According to transition-state theory on rev-vdW-DF2//r2SCAN+rVV10 (no better than guessing on published processes), the initial uptake of bis(ethylcyclopentadienyl)ruthenium after the inhibitor 1,3-dimethylimidazol-2-ylidene (100 Pa; a full layer wherever it stays) on bare Ru(0001) versus methylated amorphous SiO2 (a model of SiOCH), with 2.8 Si-CH3 and 1.4 OH per nm² (precursor at 10 Pa) (remark: this method missed its lab check on sticking probabilities; first steps on ideal surfaces, not a film's selectivity; one patch of a glass that a learned potential made; the slab may have a lower form; this approach missed its lab check on selectivity; uptake on Ru(0001) is rough; uptake on SiOCH may be too high) has a log10 of the uptake selectivity for Ru(0001) over SiOCH (ratio of rates) at 250 °C of -8.9 and a log10 of the uptake selectivity for Ru(0001) over SiOCH (ratio of rates) at 350 °C of -8.2.